First-principles data

Formula; Space group; Case; Functional; Cross-section at the first peak of the S K edge by the Bethe-Salpeter equation [Mb]
(SF3)(BF4); I23; element: S; the Bethe-Salpeter equation for an X-ray absorption spectrum (on r2SCAN's bands); 1.48